Computed values

At the r2SCAN level, an O atom (neighbours Ga at 1.83 Å (which has 3 O), In at 2.03 Å (5 O), Zn at 2.10 Å (4 O); 3.14 Å from the defect) at an O vacancy (charge 0; the missing O was bonded to 1 In, 1 Ga and 1 Zn; nearest metals In at 1.6 Å, Ga at 1.7 Å, Zn at 1.8 Å, In at 3.7 Å and Zn at 4.0 Å) in low-density amorphous InGaZnO$_4$ (4.75 g/cm³) (remark: such values missed their lab check; a learned potential made the glass) shows a quadrupole coupling C_Q of ¹⁷O of -4.97 MHz and a field-gradient asymmetry η of 0.63.